Simulation summary

We ran PBEsol on the Nb-Ni compound NbNi8 [#139] and found that its bulk modulus is 231 GPa.
We ran r2SCAN+SOC on the LaRhPF (100) surface [#129] (3.9 Å film) (remark: doubtful) and found that its work function is 3.64 eV.
We ran HSE06 on rutile (TiO2) and found that its hole mass (harmonic mean over directions) is 2.658 m_e. In experiments on TiO2 (anatase, I41/amd), the hole mass is 0.8 m_e (298 K).
When the potassium sodium indium phosphide K2NaInP2 [#15] is calculated with PBEsol, the lattice constant a is 9.314 Å, the lattice constant b is 14.85 Å and the lattice constant c is 6.583 Å.
We ran HSE06 on La2CrAl3 [P63/mmc] and found that its density of states within about 0.4 eV of the Fermi level is 0.463 states/eV per atom, its spin polarisation near the Fermi level is 13.41 % and its largest spin moment on one atom is 3.960 μB.
When Br substituting for I (site 1 of 3) in CsRb4I5 [Immm] (1 in 15) is calculated with DSH, the calculated widest gap near the Fermi level is 6.643 eV and the calculated gap between filled and empty levels is 6.643 eV.
We ran PBEsol+DMFT on a (110) slab of Sc-Ti-Ir-Ni compound ScTiIrNi [#216] (4.4 Å film) and found that its largest lasting moment of a d shell in the paramagnet is 0.209 μB, its largest instantaneous moment of a d shell is 1.609 μB and its mass enhancement of the quasiparticles is 1.161.
When a neutral calcium antisite on the strontium site (Ca_Sr) in ordered Sr0.5Ca0.5IrSi [#99] (24-atom cell) is calculated with MS2, the density of states within about 0.4 eV of the Fermi level is 0.461 states/eV per atom.
We ran r2SCAN on neutral interstitial boron (B_i) in Ba-Fe-Al compound BaFe2Al9 [#191] (24-atom cell) and found that its density of states within about 0.4 eV of the Fermi level is 0.340 states/eV per atom.
When a slab cut parallel to the (100) plane of thallium indium selenide TlInSe (about 11 Å thick (on the ordered crystal's own axes), with Ag for the outermost Tl) is calculated with HSE06, the electron affinity is 3.55 eV.
When a neutral zirconium-site vacancy (V_Zr) (site 3 of 4) in calcium lead zirconium oxide CaPb3Zr4O12 [#1] (40-atom cell) is calculated with HSE06, the calculated widest gap near the Fermi level is 2.590 eV and the calculated gap between filled and empty levels is 2.590 eV.
We ran r2SCAN on the K2Ag2GeS4 (001) surface [#70] (5.2 Å film) and found that its electron affinity is 2.25 eV.
When ordered Cd0.375Hg0.125Mg0.5S0.25Se0.75 [#8] is calculated with HSE06, the volume is 26.8 Å³/atom.
When a neutral selenium-site vacancy (V_Se) in Sc3SeS2 [#71] (30-atom cell, from the pure elements) is calculated with optPBE-vdW (remark: doubtful: it includes the strain energy of another functional's geometry), the formation energy is 3.30 eV.
When chlorine incorporated on the sulfur sublattice (Cl_S) (site 2 of 6) in a sheet of ordered W0.8Mo0.2S1.2Te0.8 (1 in 18) is calculated with HSE06 (remark: doubtful), the ionization energy is 3.91 eV.
When a neutral Ru-on-Ti antisite (site 3 of 3) in Ti3Ta2NbRu6 [P4mm] (24-atom cell) is calculated with LDA, the density of states within about 0.4 eV of the Fermi level is 0.915 states/eV per atom.
We ran EAM (force field) on the Fe-Co compound Fe3Co [#129] and found that its lowest optical phonon at the zone centre (negative if imaginary) is 110.1 cm⁻¹.
When Ir4SbAs3S4 [#146] is calculated with PET-OMat-S (machine-learned potential), the volume is 17.3 Å³/atom.
We ran HSE06 on a (311) slab of manganese germanide Mn3Ge [#221] (6.5 Å film) and found that its calculated band gap is 0.00 eV. Experimentally, bulk Mn3Ge (phase not stated) has a band gap of 0 eV (a metal, no gap).
We ran r2SCAN on phosphorus incorporated on the arsenic sublattice (P_As) (site 2 of 3) in lanthanum manganese cobalt arsenide La2MnCo3As4 [#115] (1 in 16) (remark: not the ground state; doubtful: the cells may differ in a second way, such as a distortion that only some of them made, so their differences needn't come from the stated change) and found that its density of states within about 0.4 eV of the Fermi level is 0.461 states/eV per atom, its spin polarisation near the Fermi level is -20.79 % and its largest spin moment on one atom is 3.998 μB.
When indium incorporated on the vanadium sublattice (In_V) in CV2 [#164] (1 in 18) is calculated with r2SCAN+SOC (remark: doubtful: it includes the strain energy of another functional's geometry), the substitution energy is 3.30 eV.
When Ca2Rh4InGa3 [P-4m2] is calculated with r2SCAN, the lattice constant a is 4.338 Å and the lattice constant c is 10.01 Å.
We ran r2SCAN+D3(BJ) on P substituting for O (site 3 of 3) in WAlO4 [C2/m] (1 in 24) and found that its net spin moment of the cell is 1 μB and its largest spin moment on one atom is 0.393 μB.
We ran r2SCAN on BiI2Br [#1] (remark: doubtful: it includes the strain energy of another functional's geometry) and found that its energy of mixing from BiBr3 and BiI3 in the R-3 structure is 4.099 meV/atom.
When a (100) slab of Pt-Ni-Ga compound Pt4Ni4Ga [#139] (7.8 Å film) is calculated with PBEsol, the mean distance to the nearest neighbour is 2.479 Å, the distance between the film's outermost nuclei is 6.522 Å and the shortest distance between two atoms is 2.396 Å.
We ran HISS on a (100) slab of magnesium titanium oxide MgTiO3 [#2] (15.1 Å film) and found that its calculated smallest direct gap is 6.045 eV. When bulk MgTiO3 (geikielite, R-3) is measured, the band gap is 3.7 eV.
We ran WC on the Co-Pd-Ni compound CoPdNi2 [#160] and found that its net magnetic moment is 0.84 μB/atom.
We ran optB88-vdW on titanium incorporated on the tungsten sublattice (Ti_W) (site 3 of 5) in ordered WGe0.2Si1.8 [#107] (10% Ti) and found that its density of states within about 0.4 eV of the Fermi level is 0.205 states/eV per atom.
When a (100) slab of niobium titanium carbide Nb2Ti3C5 [#12] (17.8 Å film) is calculated with LDA, the density of states within about 0.2 eV of the Fermi level is 0.328 states/eV per atom.
We ran r2SCAN on Zr substituting for Ta (site 2 of 2) in Ta3N5 [Cmcm] (1 in 18) and found that its substitution energy is 0.60 eV.
When iron at a substitutional site (Fe_Sn) in alpha-Sn (12.5% Fe) is calculated with r2SCAN, the lattice constant a is 6.439 Å, the mean distance from the doped site to its 4 nearest neighbours is 2.650 Å and the change in volume per atom is -5.696 %.
We ran optPBE-vdW on a slab cut parallel to the (100) plane of Sr2NiO3Cl (about 8 Å thick, with Mn for the outermost Ni) and found that its ionization energy is 4.12 eV.